Computed values

Sr3Ga3Ge2SbO14 (space group P321, no. 150), for T = 300 K | DFT-r2SCAN | phonon thermal conductivity (κph) 1.8 W/m-K | lattice thermal conductivity without isotope scattering 1.8 W/m-K | lattice thermal conductivity at a crystallite size of 100 nm 1.6 W/m-K | lattice thermal diffusivity (D_lat) 0.79 mm²/s | isochoric heat capacity per unit volume 2.31 MJ/(m³ K) | heat-capacity-weighted anharmonic linewidth (% of frequency) 2.8
Sr2Cu2TeO6Br2 (space group P2_1/c, no. 14), for T = 300 K | DFT-r2SCAN | phonon thermal conductivity (κph) 1.4 W/m-K | lattice thermal conductivity without isotope scattering 1.4 W/m-K | lattice thermal conductivity at a crystallite size of 100 nm 1.1 W/m-K | lattice thermal diffusivity (D_lat) 0.70 mm²/s | isochoric heat capacity per unit volume 1.92 MJ/(m³ K) | heat-capacity-weighted anharmonic linewidth (% of frequency) 3.1
BaZnOS (space group Cmcm), at 600 K | DFT-r2SCAN | a-axis lattice thermal conductivity 1.7 W/m-K | κL along b 1.3 W/m-K | lattice thermal conductivity κl in the c direction 2.0 W/m-K
Tb3WO6(BO3) (space group P6_3, no. 173), for T = 600 K | DFT-r2SCAN | a-axis lattice thermal conductivity 1.6 W/m-K | κL along b 1.6 W/m-K | lattice thermal conductivity κl in the c direction 2.1 W/m-K
strontium zinc oxide (SrZnO2) (space group R-3m, no. 166), for T = 600 K | DFT-r2SCAN | a-axis lattice thermal conductivity 4.2 W/m-K | κL along b 4.2 W/m-K | lattice thermal conductivity κl in the c direction 6.6 W/m-K
corundum-type Mg4Ta2O9 (space group P-3c1, no. 165), for T = 300 K | DFT-r2SCAN | a-axis lattice thermal conductivity 7.6 W/m-K | κL along b 7.6 W/m-K | lattice thermal conductivity κl in the c direction 8.5 W/m-K
MnIn2Se2S2 (space group C2, no. 5), for T = 300 K | r²SCAN+rVV10 | phonon thermal conductivity (κph) 4.7 W/m-K | lattice thermal conductivity without isotope scattering 4.8 W/m-K | lattice thermal conductivity at a crystallite size of 100 nm 2.6 W/m-K | lattice thermal diffusivity (D_lat) 3.2 mm²/s | isochoric heat capacity per unit volume 1.48 MJ/(m³ K) | heat-capacity-weighted anharmonic linewidth (% of frequency) 1.4
Mn2VS4 (space group P-1, no. 2), for T = 300 K | DFT-r2SCAN (remark: metallic, and in good metals electrons carry most of the heat; the lattice part leaves out scattering by electrons, so may be too high) | phonon thermal conductivity (κph) 7.2 W/m-K | lattice thermal conductivity without isotope scattering 7.2 W/m-K | lattice thermal conductivity at a crystallite size of 100 nm 4.3 W/m-K | lattice thermal diffusivity (D_lat) 3.4 mm²/s | isochoric heat capacity per unit volume 2.14 MJ/(m³ K) | heat-capacity-weighted anharmonic linewidth (% of frequency) 1.6
Ge(SeO3)2 (space group P2_1/c, no. 14), for T = 600 K | DFT-r2SCAN | phonon thermal conductivity (κph) 4.7 W/m-K | lattice thermal conductivity without isotope scattering 4.8 W/m-K | lattice thermal conductivity at a crystallite size of 100 nm 3.6 W/m-K | lattice thermal diffusivity (D_lat) 1.8 mm²/s | isochoric heat capacity per unit volume 2.65 MJ/(m³ K) | heat-capacity-weighted anharmonic linewidth (% of frequency) 3.0
CaYAgTe2Se (space group Cmcm, no. 63), for T = 300 K | r²SCAN+rVV10 | a-axis lattice thermal conductivity 1.4 W/m-K | κL along b 0.91 W/m-K | lattice thermal conductivity κl in the c direction 0.93 W/m-K
V3Sn (space group Pm-3n, no. 223), for T = 300 K | DFT-r2SCAN | phonon thermal conductivity (κph) 24 W/m-K | lattice thermal conductivity without isotope scattering 25 W/m-K | lattice thermal conductivity at a crystallite size of 100 nm 13 W/m-K | lattice thermal diffusivity (D_lat) 9.9 mm²/s | isochoric heat capacity per unit volume 2.42 MJ/(m³ K) | heat-capacity-weighted anharmonic linewidth (% of frequency) 0.29
YWN3 (space group Ama2, no. 40), for T = 300 K | DFT-r2SCAN | phonon thermal conductivity (κph) 6.1 W/m-K | lattice thermal conductivity without isotope scattering 6.1 W/m-K | lattice thermal conductivity at a crystallite size of 100 nm 3.9 W/m-K | lattice thermal diffusivity (D_lat) 3.0 mm²/s | isochoric heat capacity per unit volume 2.07 MJ/(m³ K) | heat-capacity-weighted anharmonic linewidth (% of frequency) 2.2